Calculations on Fr2SnS4 [C2/m] with r²SCAN+rVV10 yield an avg. Bader charge (Fr) of 0.83 e, an avg. Bader charge (Sn) of 1.52 e and an avg. Bader charge (S) of -0.80 e.
With r²SCAN+U+rVV10, we obtain for HgNi5Br12 [C2/m] an avg. Bader charge (Hg) of 0.76 e, an avg. Bader charge (Ni) of 1.01 e and an avg. Bader charge (Br) of -0.49 e.